Compound  Symmetry  Method  Result
LaAgP2Se6  P-31c  HSE06 hybrid DFT  theoretical band gap E_g 2.26 eV
SrLaRh2In4  Amm2  r2SCAN meta-GGA  interband ε_2 at 0.5 eV 45; interband ε_2 at 0.75 eV 36; interband ε_2 at 1 eV 28; interband ε_2 at 1.25 eV 25; interband ε_2 at 1.5 eV 17; interband ε_2 at 2 eV 15
Zr3Bi  P21/m  r2SCAN meta-GGA  mean interband ε″ (800–2500 nm) 38
Na2LiY3Se6  C2/m  r²SCAN+rVV10  E_above_hull 7 meV/atom; E_coh 4.74 eV atom⁻¹; density ρ 4.49 g/cm³